{"compound": "4H-Ge", "system": "(0001) facet, 13.4 Å film with H-terminated surfaces", "method": "HSEsol", "computed band gap [eV]": 0.9}
{"compound": "Al4As3O16P", "space_group": "I-4", "method": "PBEsol", "mean electron mass [electron masses]": 0.67}
{"compound": "Ta2Se3S", "space_group": "P3m1", "method": "PBE+D3(BJ)", "lattice constant a [Å]": 3.409, "lattice constant c [Å]": 12.13, "density [g/cm³]": 8.579, "mean distance to the nearest neighbour [Å]": 2.553, "mean distance from Se to its 3 nearest neighbours [Å]": 2.593}
{"compound": "GaIn5N6", "space_group": "P31m", "system": "(10-10) facet, d_slab = 5.2 Å", "method": "optB88-vdW", "electron affinity [eV]": 5.1}
{"compound": "Hf2ZrTiO8", "space_group": "Pm", "system": "neutral O vacancy (next to 3 Hf and 1 Zr), 24-atom cell", "method": "HSE06", "computed widest gap near the Fermi level [eV]": 2.946, "computed gap between filled and empty levels [eV]": 1.286}
{"compound": "Ba2O6SnTi", "space_group": "Amm2", "system": "neutral vacant Ba site, 30-atom host supercell", "method": "PBE", "mean outward shift of the defect site's first shell of neighbours [Å]": 0.066, "largest shift of a host atom [Å]": 0.143}
{"compound": "MgSe2Zn", "system": "thin film exposing the (11-20) face, about 8 Å thick, with tellurium in place of the outermost selenium", "method": "PBEsol", "electron affinity [eV]": 3.6}
{"compound": "K2CaC2O6", "space_group": "R-3m", "system": "Ba substituting for K, 1 in 8", "method": "revPBE+D3(BJ)", "remark": "doubtful", "net spin moment of the cell [μB]": 0.249, "largest spin moment on one atom [μB]": 0.020}
{"compound": "GeSSe", "space_group": "P3m1", "system": "neutral vacant Se site (site 1 of 2), 24-atom supercell, referenced to the pure elements", "method": "PBE+D3(BJ)", "defect formation energy [eV]": 0.8}
{"compound": "Li2TaNbO6", "space_group": "R3", "system": "Cd substituting for Li (site 1 of 2), 1 in 8", "method": "PBEsol", "remark": "doubtful: it includes the strain energy of another functional's geometry", "substitution energy [eV]": 3.6}
{"compound": "AlAs3GaIn", "space_group": "P3m1", "system": "(11-20) facet, d_slab = 6.2 Å", "method": "PBE", "remark": "doubtful: it includes the strain energy of another functional's geometry", "surface energy [J/m²]": 0.6}
{"compound": "rock-salt InN", "system": "(110) facet, d_slab = 21.4 Å", "method": "PBEsol", "density of states within about 0.2 eV of the Fermi level [states/eV per atom]": 0.092}
{"compound": "GeN4Si2", "space_group": "P2_1/m", "system": "(010) facet, d_slab = 7.4 Å", "method": "PBEsol", "surface energy [J/m²]": 2.6}
{"compound": "PtSSe3Sn", "space_group": "C2/m", "method": "HSE06@PBE", "computed smallest direct gap [eV]": 1.309}
{"compound": "A15 Nb3Pt", "system": "Ti incorporated on the Nb sublattice, 1 out of 24", "method": "PBEsol", "lattice constant a [Å]": 5.122, "mean distance from the doped site to its 14 nearest neighbours [Å]": 2.965, "change in volume per atom [%]": -0.315}
{"compound": "HfZr", "system": "thin film exposing the (11-20) face, about 8 Å thick, with aluminum in place of the outermost hafnium", "method": "r2SCAN", "density of states within about 0.2 eV of the Fermi level [states/eV per atom]": 1.121}